DFT results

Calculations on the neutral point defect Al_{As} (site 7 of 7) in In4GaAl2As7 [P1] (28-atom simulation cell) with DFT-LDA (remark: doubtful) yield a total spin moment per cell of 0.206 Bohr magnetons and a max. atomic spin moment m_s of 0.015 Bohr magnetons.